PBE0-D3(BJ)//ωB97X-D3(BJ) predicts that the vapor-phase elimination of atomic I from SiBrI₂ to give SiBrI (remark: not checked against measurements) has a BDE at 0 K of 1.72 eV.
PBE0-D3(BJ)//ωB97X-D3(BJ) gives the dissociation of gaseous V(NH₂)₂ into V(NH₂) and NH₂ (remark: not checked against measurements) a BDE at 0 K of 3.59 eV.
r2SCAN-D4//ωB97X-D3(BJ) predicts that the vapor-phase elimination of atomic H from Ni(O)H to give NiO (remark: not checked against measurements; a ground state's spin is unsure) has a BDE at 0 K of 2.05 eV.
CCSD(T)//ωB97X-D3(BJ) predicts that the gas-phase dissociation HfCl(OEt) → Hf(OEt) + Cl (remark: not checked against measurements; the spin-orbit correction may lower a closed shell slightly too much) has a BDE at 0 K of 5.24 eV.